Si–O bond cleavage in Si(NH2)3-OSiH3 (silicon oxynitride cluster model) by H2O in aqueous solution, 3 further explicit waters, in pure water, a second alternative to the lowest path found, associative path / DLPNO-CCSD(T)/CBS//B3LYP-D4 plus ωB97M-V/SMD solvation (remark: this method missed its lab check) / effective activation Gibbs energy at 25 °C (maximum rise above the lowest preceding minimum, reactants included): 89.2 kJ mol⁻¹
gaseous SeH(iPr), name: hydrido(isopropyl)selenium / r2SCAN-D4//ωB97X-D3(BJ) (remark: this method's mean absolute error is over its lab check's limit) / first vertical ionization energy: 8.61 eV
bare Cu(111) surface, reaction MoCl5 → MoCl4* + Cl* at a full inhibitor layer of 3-hexyne (bound by hexyne → C6H9* + ½ H2; 2.7 per nm²), 10 Pa gas pressure, 1.48 nm² cell / transition-state theory on rev-vdW-DF2//r2SCAN+rVV10 (remark: not checked against measurements; from a constrained structure, not a true saddle; the inhibitors move aside, over an unknown barrier; with estimated vibrations) / log10(k_−1/s⁻¹) for the reverse step at 400 °C: 12.1 / log10 of the forward turnover frequency in s⁻¹ at 400 °C, neglecting the reverse reaction: 4.1
amorphous InGaZnO4 quenched at 270 K/ps, O atom (neighbours Ga at 1.86 Å (which has 5 O), Ga at 1.87 Å (3 O), Zn at 1.95 Å (5 O); 3.23 Å from the defect) at an O vacancy (charge 0; the missing O was bonded to 1 In, 2 Ga and 1 Zn; nearest metals Ga at 1.5 Å, Zn at 1.7 Å, Ga at 2.4 Å, In at 2.5 Å and In at 3.5 Å), broadening of 1 eV, energy axis shifted so the ZnO peak matches experiment / LAK with a full core hole on r2SCAN geometries (remark: not checked against measurements; a learned potential made the glass) / σ_peak (O K-edge absorption, 1st of 3 peaks): 1.19 Mb / cross section at the 2nd of 3 maxima in the O K-edge NEXAFS: 0.54 Mb / O K-edge XANES peak cross-section (peak 3 of 3): 0.50 Mb
gaseous IrCp(PH3)⁻, doublet, anion of: (cyclopentadienyl)(phosphine)iridium / ωB97X-D3(BJ) / Hirshfeld partial charge on iridium: -0.27 e / Hirshfeld charge on the Cp ligand: -0.52 e / Hirshfeld charge of the phosphine ligand: -0.21 e / unpaired spin population on iridium from Hirshfeld analysis: 0.75 / Hirshfeld spin population on the Cp ligand: 0.15 / Hirshfeld ρ_spin(PH₃): 0.11
m-HfO2 (P21/c) with Ce on 12.5% of cation sites, layered dopant ordering in contiguous cation planes normal to the polar-phase c axis, Hf28Ce4O64 supercell, zero stress / r²SCAN (remark: not checked against measurements) / E − E_Pca2_1: -31.4 meV per formula unit
gaseous InH2(hmds)⁺, doublet, cation of: (bis(trimethylsilyl)amido)dihydridoindium / ωB97X-D3(BJ) / distance from the indium centre to a ligand hydrogen atom: 1.688 angstrom / In–N separation: 2.164 angstrom / H–In–H interatomic angle: 144 deg / angle between the In–H and In–N bonds: 108 deg
an isolated pair of neutral S and Cr atoms, lowest electronic state found, spin-unrestricted / scalar-relativistic r2SCAN / expectation value of S² at a separation of 0.2 Å: 2.02 / expectation value of S² at a separation of 0.25 Å: 0.00 / expectation value of S² at a separation of 0.3 Å: 0.00 / expectation value of S² at a separation of 0.35 Å: 0.00 / expectation value of S² at a separation of 0.4 Å: 2.00 / expectation value of S² at a separation of 0.45 Å: 2.01
gas-phase ion-pair formation e⁻ + TeHPh → TeH⁻ + Ph⁺ + e⁻ / r2SCAN-D4//ωB97X-D3(BJ) (remark: not checked against measurements) / thermochemical threshold Eth(0 K): 8.70 eV
gas-phase reaction Ru(mmp)2 → Ru(mmp) + mmp, mmp: 1-methoxy-2-methyl-2-propoxo / a collision-limit estimate on ωB97M(2)//PBE0-D3(BJ) (remark: not checked against measurements) / log10(k∞,max/s⁻¹) at 200 °C: -29.9 / log10(k∞,max/s⁻¹) at 300 °C: -20.8 / log10(k∞,max/s⁻¹) at 400 °C: -14.4
aqueous cleavage of the Si-H bond of Si-H at a corner of a ten-atom cage cut from silicon and capped with H, as on a (111) face (a cluster model of silicon) by F⁻, extra explicit waters: 3, etchant: 1 M, mechanism: associative / PBE0-D3(BJ)/SMD//B3LYP-D4 (remark: this method missed its lab check) / effective activation Gibbs energy at 25 °C (maximum rise above the lowest preceding minimum, reactants included): 139.3 kJ mol⁻¹ / log10 k (Eyring, per bond, k in s⁻¹, 25 °C, 1 M etchant): -11.6
Al(CH3)3 adsorbed on Al/Ni-terminated NiAl(110) precovered with 0.6 iPr-amd per nm², 1.64 nm² cell, iPr-amd: N,N'-diisopropylacetamidinate / RPBE//rev-vdW-DF2 (remark: the same calculation in rev-vdW-DF2 missed its lab check on clean surfaces) / adsorption energy ΔE_ads (exothermic negative): 0.07 eV
pseudomorphic Re on Fe(100) / rev-vdW-DF2 (remark: the same calculation in r2SCAN+rVV10 missed its lab check on wetting) / formation energy per atom of monolayer 1 relative to the unstrained bulk metal (negative = wetting): 0.49 eV / layer 2 addition energy per atom, relative to the equilibrium bulk metal: 0.20 eV / layer 3 addition energy per atom, relative to the equilibrium bulk metal: 0.08 eV / formation energy of the first monolayer per unit area, from the bulk metal and the bare substrate: 1.00 J m-2 / binding energy per atom of the first monolayer relative to free atoms (positive = bound): 7.59 eV / first-monolayer subsurface energy relative to the surface overlayer, per atom (negative if burial is favoured): -0.27 eV
interstitial O segregated to the Al3Sc(111)/WC-structured TaN(0001) interface with Ta termination of the TaN, 1 solute per 0.87 nm², 1:4 surface unit cell match, twist angle 0°, TaN strain -1.6% and -1.6% / GGA-PBEsol (remark: the same calculation in r2SCAN missed its lab check; an idealized interface, with no sites tried inside the TaN; the conductor would break within itself first) / solute-induced change in the work of separation per solute atom in the Rice-Wang model, solute on the TaN side after fracture (negative = embrittling): -2.35 eV
short-circuited Pt/PbTiO3/Pt heterostructure (tetragonal P4mm film, all layers (001)-oriented), film: 17 cation layers, termination: TiO2, biaxial strain: -2%, electrodes: Pt (fcc) strained to the film, model: abrupt single-domain / r2SCAN+rVV10 (remark: not checked against measurements) / bulk-normalized out-of-plane polarization at the film's midplane: 102 %
*SiH2N(C(CH3)(NCH3))(CH3) → *Me-amd + *SiH2 over Ir(111), Me-amd: N,N'-dimethylacetamidinate / RPBE//rev-vdW-DF2 / activation energy (Ea) relative to the adsorbed reactant state: 0.85 eV